At the r²SCAN+rVV10 level, a shorted capacitor of polar (Pca21) Hf0.5Zr0.5O2 (001) between Mo(110) electrodes (8 cation planes thick, ordered alloy, bcc Mo strained to fit the film, abrupt single-domain model, polarization counted from cubic fluorite, with 1/2 O removed for each outermost cation at its top interface, polarized toward the top interface, at the interface that the polarization points away from) (remark: not checked against measurements) shows an O(film)–Mo(electrode) contacts per unit interface area of 18.9 per nm², a minimum d(O–Mo) across the interface (film O, electrode Mo) of 2.07 angstrom, an interatomic distance averaged over O(film)···Mo(electrode) contacts of 2.19 angstrom, a Zr(film)–Mo(electrode) contacts per unit interface area of 13.9 per nm², a minimum d(Zr–Mo) across the interface (film Zr, electrode Mo) of 2.93 angstrom and an interatomic distance averaged over Zr(film)···Mo(electrode) contacts of 3.39 angstrom.